Calculations on a recoiling C atom in C in Fd-3m (bonded to 4 C, 184-atom cell at 0 K, kicked about 3° off [-1-1-1], 69° from pointing at a bonded neighbour, on a line that passes 0.2 Å from the C atom 4.6 Å ahead, one trajectory after a recoil of 32.6 eV) with RPBE on r²SCAN geometries (remark: not checked against measurements; run without spin, though a magnetic state lies lower) yield a total formation energy of the relaxed residual defects of 17.81 eV.
With RPBE on r²SCAN geometries, we obtain for a PKA on the C sublattice of hexagonal CSi in P6$_3$mc (4H, one of the symmetry-inequivalent sites, CN = 4 (Si), 192-atom box, 0 K, E$_{PKA}$ = 42.8 eV, directed toward a NN ~3° off the bond line, 3° to the closest NN direction, 68° to c, impact parameter b = 0.1 Å for Si at 1.9 Å downrange, single run) (remark: not checked against measurements) a total formation energy of the relaxed residual defects of 15.27 eV.
Calculations on a PKA on the Si sublattice of cubic ordered Si$_{0.5}$Ge$_{0.5}$ in F$\bar{4}$3m (one simulation of a primary knock-on atom with 4 bonds to germanium, 0 K cell of 144 atoms, launched with 18.8 eV roughly 3° off [100] and 53° from head-on toward a bonded neighbor, launch line passing 1.8 Å from the germanium atom 4.2 Å ahead) with RPBE on r²SCAN geometries (remark: not checked against measurements) yield a total formation energy of the relaxed residual defects of 6.62 eV.
With RPBE on r²SCAN geometries, we obtain for a PKA on the Mg sublattice of cubic MgO in Fm$\bar{3}$m (one simulation of a primary knock-on atom with 6 bonds to oxygen, 0 K cell of 184 atoms, launched with 117 eV roughly 3° off [100] and 3° from head-on toward a bonded neighbor, launch line passing 0.1 Å from the oxygen atom 2.1 Å ahead) (remark: not checked against measurements) a total formation energy of the relaxed residual defects of 10.15 eV.
Calculations on a recoiling N atom in Si3N4 (β-Si3N4 structure, on a threefold axis, bonded to 3 Si, 182-atom cell at 0 K, kicked about 3° off [0001], 87° from pointing at a bonded neighbour, on a line that passes 0.1 Å from the N atom 2.9 Å ahead, one trajectory after a recoil of 17.2 eV) with HSE06 on r²SCAN geometries (remark: not checked against measurements) yield a total formation energy of the relaxed residual defects of 10.85 eV.
With PBEsol on r²SCAN geometries, we obtain for a PKA on the Si sublattice of O$_2$Si (α-quartz structure, bonded to 4 O, 180-atom cell at 0 K, kicked about 3° off the line of one of its bonds, away from that neighbour, 66° from pointing at a bonded neighbour, 68° from the c axis, on a line that passes 1.4 Å from the Si atom 4.7 Å ahead, one trajectory after a recoil of 39.1 eV) (remark: not checked against measurements) a total formation energy of the relaxed residual defects of 7.27 eV.
With r²SCAN molecular dynamics, we obtain for a PKA on the As sublattice of cubic AsGa in F$\bar{4}$3m (struck atom bonded to 4 Ga, 144 atoms per cell, 0 K, momentum transfer along [-0.2 -1 -0.57], 29° off the direction to a bonded atom, Ga lying 2.1 Å downrange at a lateral offset of 1.2 Å) (remark: not checked against measurements) a stored energy of the relaxed damage for a recoil energy of 22.6 eV of 2.65 eV and a stored energy of the relaxed damage for a recoil energy of 24.8 eV of 5.30 eV.
With HSE06 on r²SCAN geometries, we obtain for a PKA on the O sublattice of Al$_2$O$_3$ (corundum, PKA CN = 4 (Al), N = 190 atoms, T = 0 K, impulse ~3° off [10$\bar{1}$0] and 39° off a PKA→ligand vector, impact parameter b = 0.2 Å for the O atom 2.9 Å ahead, one MD run with E$_{PKA}$ = 56.3 eV) (remark: not checked against measurements) a total formation energy of the relaxed residual defects of 11.24 eV.
With r²SCAN molecular dynamics, we obtain for a PKA on the N sublattice of hexagonal AlN in P6$_3$mc (WZ, PKA coordinated by 4 Al, 192 atoms, 0 K, [-0.37 1 -0.63 0.32] recoil, 20° to a PKA→bonded neighbor vector, impact parameter b = 0.7 Å for Al 1.8 Å downrange) (remark: not checked against measurements) a stored energy of the relaxed damage for a recoil energy of 39.1 eV of 9.42 eV and a stored energy of the relaxed damage for a recoil energy of 42.8 eV of 9.49 eV.